Computed values

transition-state theory on rev-vdW-DF2//r²SCAN+rVV10 run on amorphous SiO2 with 4.1 OH per nm², reaction O-[C3H9Si]* + MoO2Cl2 → O-MoOCl2(O[C3H9Si])* at a full inhibitor layer of (dimethylamino)trimethylsilane (bound by SiMe3(NMe2) + H* → SiC3H9* + C2H7N; 2.8 per nm²), 1.45 nm² cell, gas at 10 Pa (remark: not checked against measurements; an unconfirmed saddle; one patch of a glass that a learned potential made; the product can fall back, so it assumes a further step that takes 1 s; the slab has a lower form; with estimated vibrations) finished: log10(r_net / s⁻¹) per site at 250 °C, competing reactions neglected = -13.1, log10(r_net / s⁻¹) per site at 400 °C, competing reactions neglected = -13.2, log10(r_net / s⁻¹) per site at 550 °C, competing reactions neglected = -13.3
transition-state theory on rev-vdW-DF2//r²SCAN+rVV10 run on non-crystalline Si3N4 with 4.3 surface NH2 and 4.3 surface NH per square nanometer, reaction N-H* + Ru(EtCp)2 → N-Ru(EtCp)* + EtCpH (Ru(EtCp)2 = bis(ethylcyclopentadienyl)ruthenium) at a full inhibitor layer of pivalic acid (bound by tBuCOOH + NH2* → C5H9O2* + NH3; 3.4 per nm²), less one molecule per cell,, supercell area 1.16 nm², p_gas = 10 Pa (remark: not checked against measurements; a higher saddle may lie on the way; its edge-sharing tetrahedra may be unusually reactive; one patch of a glass that a learned potential made; the slab has a lower form; with estimated vibrations) finished: log10(r_net / s⁻¹) per site at 150 °C, competing reactions neglected = -42.0, log10(r_net / s⁻¹) per site at 250 °C, competing reactions neglected = -34.2, log10(r_net / s⁻¹) per site at 350 °C, competing reactions neglected = -28.9